Crystal, Symmetry, System, Method, Remark, Result
ZrFeNi4, F-43m, "Pt substituting for Ni, 1 in 16", r2SCAN, -, substitutional energy -0.7 eV
FrRb2Br3, P-3m1, -, r²SCAN+SOC, -, theoretical band gap E_g 4.5 eV
CuBiW2O8, P1, "vanadium substitutional on tungsten (site 2 of 2), 1 out of 8", r2SCAN, -, net spin magnetisation per cell 0.999 μB; largest atomic spin magnetic moment 0.244 μB
Mg2PdGa3, P63/mmc, -, PBEsol, without LO-TO splitting, ω_max(Γ) 286 cm^-1